First-principles data

Compound	Space group	Theory	Remark	θD^el [K]
LaThZn	Ima2	PET-MAD-S 1.6 (machine-learned potential)	doubtful: it relaxed to a cell whose proportions differ from the given one's by over 8%	144.8
InGaSc2O6	#8	MACE-MPA-0 (machine-learned potential)	-	445.3